First-principles data

Task: estimate the r2SCAN result for UNiGa (P-62m).
Answer: largest spin moment within a sphere 1.95 μB